Computed values

At the PET-OMAD-S (machine-learned potential) level, D0a Ni₃Ta (biaxially strained by -0.5% in the (001) plane) shows a strain energy per atom of 0.722 meV per atom and an average of the two in-plane principal stresses (tension taken as positive) of -1.946 GPa.
At the rigid-ion Morse (force field) level, strontium orthogermanate (space group Fddd, No. 70) ([100] axis strained by +1.6%, remaining dimensions unchanged) shows a strain energy per atom of 1.499 meV per atom and a uniaxial stress (tension positive) of 1.776 GPa.
At the PBEsol level, Pb₃Cd₂Se₅ (lead cadmium selenide) (space group R-3m, No. 166) ([11-20] axis strained by +2%, remaining dimensions unchanged) shows a strain energy per atom of 2.620 meV per atom and a uniaxial stress (tension positive) of 1.723 GPa.
At the PET-OMat-S (machine-learned potential) level, La3NbO7 (space group Pnma) (+1.2% biaxial strain in the (100) plane) shows a strain energy per atom of 2.608 meV per atom and an average of the two in-plane principal stresses (tension taken as positive) of 2.205 GPa.
At the EAM (force field) level, D019 Co₃W (biaxially strained by +1.2% in the (0001) plane) shows a strain energy per atom of 4.157 meV per atom and an average of the two in-plane principal stresses (tension taken as positive) of 4.430 GPa.
According to r²SCAN, Si₂CN₄ (space group Aea2, No. 41) (biaxially strained by -3% in the (010) plane) has a strain energy per atom of 13.92 meV per atom and an average of the two in-plane principal stresses (tension taken as positive) of -5.773 GPa.
At the MACE-MPA-0+D3(BJ) (machine-learned potential) level, RbGaHf2O6 (space group P4/mmm) (+1.5% biaxial strain in the (110) plane) shows a strain energy per atom of 5.836 meV per atom and an average of the two in-plane principal stresses (tension taken as positive) of 4.133 GPa.
At the rigid-ion Morse (force field) level, SnSiO₄ (space group P312, No. 149) (biaxially strained by +1.5% in the (0001) plane) shows a strain energy per atom of 3.587 meV per atom and an average of the two in-plane principal stresses (tension taken as positive) of 1.840 GPa.
At the r²SCAN level, hexagonal zirconium monoxide (+1.5% biaxial strain parallel to (0001), zero out-of-plane strain) (remark: doubtful) shows a strain energy per atom of 7.966 meV per atom.
According to PET-OMat-S (machine-learned potential), cubic tin telluride ([111] axis strained by +1.5%, remaining dimensions unchanged) has a strain energy per atom of 1.219 meV per atom and a uniaxial stress (tension positive) of 0.777 GPa.
At the r²SCAN level, Li₅HCl₄ (space group I4/mmm, No. 139) ([110] axis strained by +2%, remaining dimensions unchanged) shows a strain energy per atom of 0.932 meV per atom and a uniaxial stress (tension positive) of 1.150 GPa.
According to r²SCAN, WTeO₆ (space group Cmmm, No. 65) (biaxially strained by -0.8% in the (100) plane) has a strain energy per atom of 3.246 meV per atom and an average of the two in-plane principal stresses (tension taken as positive) of -4.114 GPa.
At the MACE-MPA-0 (machine-learned potential) level, Mg₂Sc₆O (magnesium scandium oxide) (space group Fm-3m, No. 225) (biaxially strained by -3.6% in the (001) plane) shows a strain energy per atom of 13.14 meV per atom and an average of the two in-plane principal stresses (tension taken as positive) of -3.095 GPa.
According to PET-MAD-S 1.6 (machine-learned potential), WRuIr2O8 (space group Cmm2) (+3% uniaxial strain along [100], other dimensions held) has a strain energy per atom of 14.38 meV per atom and a uniaxial stress (tension positive) of 13.55 GPa.
According to PBEsol, CdAl4As2P2S (space group Pm) (-0.75% biaxial strain in the (001) plane) has a strain energy per atom of 1.291 meV per atom and an average of the two in-plane principal stresses (tension taken as positive) of -1.186 GPa.
At the PET-OMat-S (machine-learned potential) level, Ga₆NP₅ (space group P3m1, No. 156) (+1% biaxial strain parallel to (0001), zero out-of-plane strain) shows a strain energy per atom of 2.335 meV per atom and an average of the two in-plane principal stresses (tension taken as positive) of 1.882 GPa.